Simulation summary

The (111) surface of SmTl3 [Pm-3m] (5.5 Å film) was studied in r2SCAN meta-GGA, where its specific surface energy equals 0.58 J/m^2.
The (010) surface plane of orthorhombic cobalt nickel boride CoNiB [Fdd2, No. 43] (thickness t = 6.9 Å) was studied in HSE06 hybrid DFT (remark: doubtful: it includes the strain energy of another functional's geometry), where its specific surface energy equals 2.41 J/m^2.